Simulation summary

Crystal, Space group, System, Theory, Remark, Formation energy [eV]
ReMo2NbS8, Imm2, "neutral S monovacancy (site 4 of 4), 24-atom cell, from the pure elements", DFT-r2SCAN, doubtful: it includes the strain energy of another functional's geometry, 2.93
ordered AlP0.8Sb0.2, I-4, "neutral Al antisite on the Sb site, 40-atom cell, from the pure elements", rMS-RPBEl, doubtful: it includes the strain energy of another functional's geometry, 3.01
ordered Mg0.75Zn0.25La, P4/mmm, "neutral Zn monovacancy, 32-atom cell, from the pure elements", DFT-HSE06, doubtful: it includes the strain energy of another functional's geometry, 1.40
ordered In0.125Al0.875N, Cm, "neutral Al monovacancy (site 4 of 5), 32-atom cell, from the pure elements", DFT-HSE06, doubtful: it includes the strain energy of another functional's geometry, 9.51